Calculated properties

RuO₄/RuAl(100) (Al termination, CH₃CH(CH₂)CH₃ precoverage 2.8 nm⁻²), supercell area of 1.07 nm² | rev-vdW-DF2 (remark: the surface itself rearranges; the layer rearranges into a higher form than its reference, and a lower one may exist) | work function change on adsorption: 0.95 eV | highest harmonic wavenumber of the adsorbate: 521 cm-1
adsorbed MoO₂Cl₂ on bare Al(111), molecular adsorption, coverage 0.91 nm⁻² | r2SCAN+rVV10 (remark: partly dissociated, with a bond stretched by over 18%; at best metastable, as a reacted form is lower in r2SCAN+rVV10) | work function change on adsorption: 0.61 eV
BC adsorbed on Al₃Sc(111) exposing both Al and Sc atoms | rev-vdW-DF2 | work function change on adsorption (one adsorbate per 1.16 nm²): -0.02 eV | highest harmonic wavenumber of the adsorbate: 1265 cm-1
Al(C2H5)(acac) adsorbed on Al-terminated θ-CuAl2(001), acac: acetylacetonate | rev-vdW-DF2 | work function change on adsorption (one adsorbate per 1.83 nm²): -0.30 eV | highest harmonic wavenumber of the adsorbate: 3057 cm-1